Computed values

We ran r2SCAN ΔSCF on a vacancy on the Zn sublattice (V$_{Zn}$) in zincblende ZnS (#216) (charge -2, atom: S with 3 Zn at 2.26 Å, 2.2 Å from the defect) (remark: such values missed their lab check, which had only other elements) and found that its S 2p XPS chemical shift relative to the defect-free host is -1.61 eV, its initial-state contribution to the S 2p core-level shift relative to the perfect crystal is -1.65 eV and its final-state relaxation contribution to the S 2p BE shift from the perfect-lattice value is 0.04 eV.
When one Zr adatom at the A step of Rh(111), the step with a square microfacet is calculated with transition-state theory on r2SCAN+rVV10 with PBEsol's prefactor (remark: this method missed its lab check on barriers; the slab's magnetism may be an artefact), the rate constant k(25 °C) per path for hops along the step's lower edge is 1.5e+06 s⁻¹, the rate constant k(100 °C) per path for hops along the step's lower edge is 2.8e+07 s⁻¹, the rate constant k(250 °C) per path for hops along the step's lower edge is 7.5e+08 s⁻¹ and the rate constant k(400 °C) per path for hops along the step's lower edge is 4.7e+09 s⁻¹.